Compound & Space group & Method & ΔE$_f$ [eV per atom] \\
\hline
TlCu$_4$S$_3$ & P4/mmm, #123 & DFT-r2SCAN & -0.3 \\
MgInGaO4 & R3m & DFT-r2SCAN & -2.3 \\
La$_3$RhSn & Pnma, #62 & DFT-r2SCAN & -0.8 \\
Dy$_2$CdTe$_4$ & Fd$\bar{3}$m, #227 & r2SCAN+rVV10 & -1.3 \\